Simulation summary

EuAgSF (#129) was studied in PBEsol+SOC, where its density of states within about 0.2 eV of the Fermi level equals 1.413 states/eV per atom, its largest spin moment on one atom equals 6.523 μB and its largest orbital moment on one atom, in size equals 0.324 μB.
Within r2SCAN+D3(BJ)-ATM, Y<sub>2</sub>SiMoO<sub>8</sub> (#82) is found to have a lowest optical phonon at the zone centre (negative if imaginary) of 91.73 cm⁻¹, a mean electronic relative permittivity of 4.307, a long-wavelength refractive index (mean over directions) of 2.075 and a birefringence (extraordinary less ordinary index) of -0.086.
Within DFT (r2SCAN), TiTaRuAl<sub>5</sub> (#123) is found to have a lattice constant a of 3.805 Å, a lattice constant c of 8.437 Å, a density of 6.319 g/cm³ and a mean distance to the nearest neighbour of 2.690 Å.
AgSeO3 (P21/m) was studied in HSEsol, where its lowest optical phonon at the zone centre (negative if imaginary) equals 26.12 cm⁻¹.
Within DFT (PBEsol), InAl<sub>4</sub>As<sub>4</sub>Sb (#44) is found to have a mean electron effective mass of 0.11 m_e.
Within DFT-LDA, ordered Ga<sub>0.5</sub>Al<sub>0.5</sub>As (#26) is found to have a formation energy of -0.4 eV/atom.
PtAuSn<sub>4</sub> (#123) was studied in DFT (PBEsol), where its density of states within about 0.2 eV of the Fermi level equals 0.448 states/eV per atom, its shear modulus (Hill average) equals 12.68 GPa, its Young's modulus (Hill average) equals 36.36 GPa, its elastic constant C11 equals 108.5 GPa, its elastic constant C12 equals 91.08 GPa and its elastic constant C13 equals 73.37 GPa.
TiRhPt (P63/mmc) was studied in vdW-DF-cx, where its calculated band gap equals 0.0 eV.
Within r2SCAN+SOC, CsSnH (#40) (+0.75% shear strain between [010] and [100]) is found to have an energy relative to the unstrained cell of 0.009 meV/atom and a shear stress of 0.011 GPa.
Sr3AlO (Pm-3m) was studied in optB88-vdW, where its density of states within about 0.2 eV of the Fermi level equals 1.019 states/eV per atom.
ordered Mg<sub>0.75</sub>Cd<sub>0.25</sub>Te (#215) (-1.5% uniaxial strain along [111]) was studied in PET-MAD-S 1.6 (machine-learned potential), where its mean lattice thermal conductivity at 300 K equals 6.886 W/(m K), its lattice thermal conductivity across the c axis at 300 K equals 6.974 W/(m K), its lattice thermal conductivity along the c axis at 300 K equals 6.710 W/(m K) and its mean lattice thermal conductivity at 300 K with a single isotope of each element equals 7.077 W/(m K).
WTiPd<sub>4</sub> (#123) was studied in DFT (PBEsol), where its bulk modulus equals 210 GPa.
Within DFT (PBEsol), Hf<sub>3</sub>TaCN<sub>3</sub> (#123) is found to have a bulk modulus of 294 GPa.
Within DFT (r2SCAN), Ni<sub>3</sub>Sb (#221) is found to have a density of 9.828 g/cm³, a mean distance to the nearest neighbour of 2.611 Å, a lattice constant a of 3.692 Å and a mean distance from the Sb site to its 12 nearest neighbours of 2.611 Å.
CaTl2SiSe4 (I-42m) was studied in DD-RSH-CAM+SOC, where its calculated smallest direct gap equals 1.477 eV.
Ca4GaSn (P4/mmm) was studied in hybrid DFT (HSE06), where its calculated band gap equals 0.0 eV.
Ni2PtAg3Bi6 (R-3) was studied in PET-OMAD-S (machine-learned potential), where its volume equals 23 Å³/atom.
Within MACE-MPA-0+D3(BJ) (machine-learned potential), Cd<sub>2</sub>Zn<sub>3</sub>S<sub>3</sub>Se<sub>2</sub> (#44) (+3% biaxial strain in the (010) plane, other dimensions held) is found to have an energy relative to the unstrained cell of 17.61 meV/atom and a mean in-plane stress, positive in tension of 3.813 GPa.
Al5N2P2Sb (R3m) (+2.25% uniaxial strain along [11-20]) was studied in hybrid DFT (HSE06), where its volume equals 17 Å³/atom.
Within HSE06+BSE, Ti<sub>3</sub>SnO<sub>8</sub> (#215) (on the lattice of Zr3SnO8) is found to have a binding energy of the lowest direct exciton of 0.413 eV, an energy of the lowest bright exciton of 3.062 eV and a refractive index at 589 nm with excitons of 2.872.
L12 Pt3Pb (Pm-3m) was studied in mBEEF, where its density of states within about 0.2 eV of the Fermi level equals 0.291 states/eV per atom and its mean Fermi velocity equals 3.178 10⁵ m/s.
In<sub>3</sub>GaAs<sub>3</sub>P (#160) was studied in DFT-LDA (remark: doubtful: it includes the strain energy of another functional's geometry), where its formation energy equals -0.2 eV/atom.
Within DFT (r2SCAN), ordered W<sub>0.5</sub>Mo<sub>0.5</sub>Ni (#6) is found to have an electron-phonon coupling constant λ of 0.492 and an electrons' mean free path at 300 K of 4.243 nm.
Within BLYP, cubic perovskite CsCdCl<sub>3</sub> (+4.5% biaxial strain in the (001) plane) is found to have an energy relative to the unstrained cell of 18.26 meV/atom and a mean in-plane stress, positive in tension of 1.854 GPa.
Within vdW-DF2, Sn<sub>3</sub>NO<sub>4</sub>F<sub>3</sub> (#146) (remark: doubtful) is found to have a mean electron effective mass of 2.60 m_e.
ScAuO2 (P63/mmc) was studied in hybrid DFT (HSE06), where its calculated smallest direct gap equals 2.990 eV.
Within DFT (r2SCAN), La4Sc (R-3m) is found to have a calculated band gap of 0.0 eV.
Within DFT-LDA, SrSnF<sub>6</sub> (#225) (remark: doubtful) is found to have a hole mass (harmonic mean over directions) of 5.404 m_e.
BeTe (#136) was studied in DFT (r2SCAN), where its volume equals 24 Å³/atom.
Hg<sub>2</sub>Zn<sub>3</sub>SeTe<sub>4</sub> (#160) (on the lattice of Cd2Zn3SeTe4) was studied in hybrid DFT (HSE06), where its calculated smallest direct gap equals 0.459 eV.
Within DFT (r2SCAN), Ga<sub>3</sub>PAs<sub>2</sub> (#36) (on the lattice of Al3PAs2) is found to have a mean distance to the nearest neighbour of 2.399 Å and a mean distance from the Ga site to its 4 nearest neighbours of 2.430 Å.
CsCaSb (#129) was studied in PET-OMat-S+D3(BJ) (machine-learned potential), where its elastic constant C44 equals 5.73 GPa, its Poisson's ratio (Hill average) equals 0.289, its longitudinal speed of sound in a polycrystal equals 2.820 km/s, its transverse speed of sound in a polycrystal equals 1.537 km/s and its elastic Debye temperature equals 147.0 K.